Ru(10-11) with adsorbed CH2C(C)CH2; rev-vdW-DF2; shortest bond from adsorbate C to surface Ru 2.02 Å; longest C-C bond length within the adsorbate 1.47 Å; longest C-H bond length within the adsorbate 1.10 Å